- Pd, film, in (001) orientation,, about 14 Å thick, with Pt for the outermost Pd: revPBE electron work function 5.55 eV
- delafossite CuRhO2 (R-3m), (11-20) surface, 4.6 Å film: r²SCAN mean nearest-neighbour distance 1.858 Å, slab thickness between the outermost nuclei 2.922 Å, shortest interatomic distance 1.806 Å
- In4AlP3Sb2 (R3m), (11-20) surface, 6.4 Å film: PBEsol mean nearest-neighbour distance 2.537 Å, slab thickness between the outermost nuclei 5.262 Å, shortest interatomic distance 2.316 Å
- CsRbO2 (Imm2): SevenNet-0 (machine-learned potential) softest optical mode frequency at q = 0 (negative if unstable) 75.66 cm-1